First-principles data

Ba2NiAuAs2 (space group P-6m2) by DFT-PBEsol => volume 25.1 Å³/atom
YCo₂SiSb (space group I4mm) by mBEEF => volume 16.6 Å³/atom